First-principles data

Task: estimate the DFT (PBEsol) result for an isolated Ru adatom at the A-type step (square microfacet) of Ru(0001), with every third edge site occupied by In (remark: the adatom is metastable, as it's lower once it enters or rearranges the surface; the added element's arrangement is assumed).
Answer: distance to the nearest Ru atom (at the step's foot) 2.45 Å, Bader charge (at the step's foot) -0.03 e and magnitude of its Hirshfeld spin moment (at the step's foot) 0.00 μB